Simulation summary

We ran r2SCAN on the (0001) surface of corundum-type In2O3 (R-3c) (4.9 Å film) and found that its surface energy γ is 1.4 J/m2.

In the lab, Si3N4 (phase not stated) shows a mean surface energy of 1.8 J/m² (clean powder surface). We ran RPBE on β-silicon nitride(0001) surface (4.4-Å-thick slab) (remark: doubtful: it includes the strain energy of another functional's geometry) and found that its surface energy γ is 2.8 J/m2.

When the (111) surface plane of Cs2SnI6 (cesium tin(IV) iodide) (Fm-3m) (7.0-Å-thick slab) is calculated with PBEsol (remark: doubtful: it includes the strain energy of another functional's geometry), the surface energy γ is 0.1 J/m2.

When MnP-type platinum silicide(100) surface (8.5-Å-thick slab) is calculated with PBE, the surface energy γ is 1.5 J/m2.

We ran PBEsol on TaNb2CN2(001) surface (Immm) (18.7-Å-thick slab) and found that its surface energy γ is 2.0 J/m2.

We ran LDA on the (11-20) surface of RbLaCl4 (R-3m) (10.2 Å film) (remark: doubtful: it includes the strain energy of another functional's geometry) and found that its surface energy γ is 0.2 J/m2.

When ordered Ta0.25Nb0.75(110) surface (Fm-3m) (6.9-Å-thick slab) is calculated with PBEsol, the surface energy γ is 2.4 J/m2.

We ran r2SCAN on YTaSi2(010) surface (Pmc21) (15.9-Å-thick slab) (remark: doubtful: it includes the strain energy of another functional's geometry) and found that its surface energy γ is 1.6 J/m2.

As measured, GaP (zinc-blende, F-43m) has a surface energy of 1.9 J/m² ((110) face). When the (11-20) surface plane of GaP (gallium phosphide) (R-3m) (5.8-Å-thick slab) is calculated with PBE+D3(BJ), the surface energy γ is 1.1 J/m2.

When L21 MnNi2Sb(110) surface (8.4-Å-thick slab) is calculated with PBEsol, the surface energy γ is 1.2 J/m2.

In the lab, SiO2 (amorphous) shows a mean surface energy of 0.259 J/m² (296 K, heat of solution). We ran PBEsol on the (001) surface plane of low cristobalite (silica) (5.3-Å-thick slab) and found that its surface energy γ is 2.0 J/m2.

We ran PBE on ordered Hf0.5Zr0.5C(10-10) surface (R-3m) (5.7-Å-thick slab) (remark: doubtful: it includes the strain energy of another functional's geometry) and found that its surface energy γ is 3.9 J/m2.

We ran r2SCAN on CoPtSi2(100) surface (Pmn21) (6.8-Å-thick slab) (remark: doubtful: it includes the strain energy of another functional's geometry) and found that its surface energy γ is 2.1 J/m2.

We ran PBEsol on ordered Ga0.25Al0.75(100) surface (P21/m) (6.6-Å-thick slab) (remark: doubtful: it includes the strain energy of another functional's geometry) and found that its surface energy γ is 0.9 J/m2.

When ordered W0.75Mo0.25Si2(010) surface (Cmmm) (11.8-Å-thick slab) is calculated with PBE, the surface energy γ is 2.4 J/m2.

When the (010) surface plane of Ga2Te3 (gallium(III) telluride) (Cc) (14.2-Å-thick slab) is calculated with LDA, the surface energy γ is 0.4 J/m2.